Simulation summary

Formula	System	Method	Remark	log10 of the Mo(110)/Ta2O5 uptake rate ratio at 250 °C	log10 of the Mo(110)/Ta2O5 uptake rate ratio at 400 °C	log10 of the Mo(110)/Ta2O5 uptake rate ratio at 550 °C
clean Mo(110) surface versus an a-Ta2O5 surface with 4.7 OH groups per nm²	initial uptake of MoO2Cl2 after the inhibitor 3-hexyne (100 Pa; a full layer wherever it stays), p_precursor = 10 Pa	transition-state theory on optB88-vdW//r2SCAN+rVV10 (no better than guessing on published processes)	r2SCAN+rVV10 missed its lab check on sticking probabilities; first steps on ideal surfaces, not a film's selectivity; one patch of a glass that a learned potential made; the slab has a lower form; this approach missed its lab check on selectivity; uptake on Mo(110) is rough; uptake on Ta2O5 may be too high	-5.3	-5.2	-5.2